We ran HSE06 hybrid DFT on the (010) Mg2Zn3S4Se surface [Imm2] (slab thickness = 7.8 Å) and found that its avg. NN distance rNN is 2.341 Å, its film thickness (nucleus to nucleus) is 6.451 Å and its minimum atomic pair distance r_min is 2.283 Å.

We ran DFT (PBEsol) on the (001) surface of Mo2RuTe4 [P-1] (14.1 Å film) and found that its E_vac − E_CBM is 4.68 eV.